First-principles data

r2SCAN run on baddeleyite-type hafnium oxide, complex of a C-for-O substitution and a Ba-for-Hf substitution finished: charge-state transition level (2+/+) referenced to the VBM = 2.45 eV
HSE06 run on AgBiP2Se6 (R-3), O-for-Se substitution, frac. coords [0.0, 0.37, 0.63], Wyckoff symbol 18f finished: charge-state transition level (0/2−) referenced to the VBM = 1.91 eV, charge-state transition level (0/2−) under the CBM = 0.14 eV